Simulation summary

r2SCAN, of the electrons alone, at long wavelengths gives fluoroperovskite CsCaF3 a refractive index of 1.507 and a birefringence of 0.000.
r2SCAN, of the electrons alone gives LuCuSe2 (No. 156) a refractive index of 2.925 and a birefringence of 0.110.
PBEsol, of the electrons alone, at long wavelengths predicts that BiPaO4 (I41/amd) has a refractive index of 2.654 and a birefringence of 0.054.
r2SCAN, of the electrons alone, at long wavelengths gives HgSiF6 (No. 148) a refractive index of 1.542 and a birefringence of 0.013.